Calculated properties

[r²SCAN+rVV10] clean Si(111)-2x2, adatom model, reaction GaCl3(g) → GaCl2* + Cl* (dissociative adsorption; GaCl2 goes to the Si rest atom and Cl to the Si adatom) at an adatom and the nearest rest atom (bare Si and bare Si), surface cell area 1.54 nm²: Ga-Si bond length of the newly formed bond in the product = 2.37 angstrom, Cl-Si bond length of the newly formed bond in the product = 2.07 angstrom